Task: estimate the ωB97M-V//ωB97X-D3(BJ) result for gas-phase elimination of the OH⁻ anion from TiF(OH)$_{2}$⁻ to leave TiF(OH) (remark: not checked against measurements).
Answer: energy of dissociation at 0 K 3.81 eV

Task: estimate the GGA-PBEsol result for HgTl (Pm-3m) (r2SCAN structure).
Answer: Fermi velocity averaged over the Fermi surface 12.2 ×10⁵ m/s

Task: estimate the DFT-LDA result for an R-type MoS$_{2}$ homobilayer switching from AbA BcB to AbA CaC stacking by interlayer sliding (compressed along the stacking direction at 8 GPa, stacking written bottom first, anions in caps) (remark: not checked against measurements).
Answer: monolayer C$_{11}$^2D 146.7 N/m and monolayer C$_{12}$^2D 33.5 N/m

Q: What does ωB97M-V//ωB97X-D3(BJ) give for the splitting of a free, rearranged Ta(GeH$_{3}$)Cl$_{4}$⁺ ion into neutral Ta(GeH$_{3}$)Cl$_{3}$ and a singly charged chlorine cation (remark: not checked against measurements)?
A: The energy of dissociation at 0 K is 8.79 eV.

Task: estimate the transition-state theory on HSE06-D3(BJ)//r2SCAN+rVV10 result for the reaction Ru(EtCp)* + H2 → RuH* + EtCpH on amorphous SiO2 with 4.1 OH per nm², carrying the product of O-H* + Ru(EtCp)(dmpd) → O-Ru(EtCp)* + Hdmpd (supercell area 1.45 nm², p$_{gas}$ = 10 Pa) (remark: not checked against measurements; a structure isn't fully relaxed; one patch of a glass that a learned potential made; the precursor's own reaction is doubtful; the reference surface isn't in its lowest form; the reference surface relaxed to a lower form; the slab has a lower form; with estimated vibrations).
Answer: Arrhenius activation energy of the gaseous product's desorption step, 250 °C 3.51 eV and 250 °C desorption rate constant of the gaseous product, as log10(k/s⁻¹) -14.5

Task: estimate the r²SCAN result for the boron–hydrogen complex (B$_\text{Ga}$–H$_\text{i}$) in GaAs (charge state +1) (remark: such values missed their lab check; one k-point can split like atoms by about 0.3 eV).
Answer: As 3d binding energy shift relative to defect-free bulk in the initial-state approximation (single atom 1.2 Å from the defect centre) 1.02 eV, initial-state contribution to the As 3d XPS binding-energy shift from the pristine crystal, averaged over 2 atoms 2.6 Å from the defect centre 0.46 eV, As 3d binding energy shift relative to defect-free bulk in the initial-state approximation (single atom 3.3 Å from the defect centre) 0.43 eV, initial-state contribution to the As 3d XPS binding-energy shift from the pristine crystal, averaged over 2 atoms 3.8 Å from the defect centre 0.35 eV and As 3d binding energy shift relative to defect-free bulk in the initial-state approximation (single atom 5.0 Å from the defect centre) 0.36 eV

Q: What does BEEF-vdW on rescaled rev-vdW-DF2 geometries give for Si in place of one Zr atom 1.1 Å below the Si-terminated ZrSi2(021) surface (axes c < a < b) (remark: the same calculation in rev-vdW-DF2 missed its lab check on pure metals; reference state: metastable, as a structure with a displaced host atom lies lower)?
A: The energy of the impurity at this site relative to the same kind of site 4.6 Å deep (negative means more stable here) is -1.31 eV.

Q: What does r²SCAN give for F on O's site in HfSiO4 (I41/amd) (charge +1)?
A: The O Bader charge averaged over 2 atoms located 2.9 Å from the center of the defect is -1.48 e, the O Bader charge averaged over 2 atoms located 3.1 Å from the center of the defect is -1.48 e, the QTAIM charge of a single Si atom 3.2 Å away from the defect centre is 3.19 e, the QTAIM charge of a single O atom 3.3 Å away from the defect centre is -1.48 e, the QTAIM charge of a single O atom 4.2 Å away from the defect centre is -1.46 e and the QTAIM charge of a single O atom 4.3 Å away from the defect centre is -1.47 e.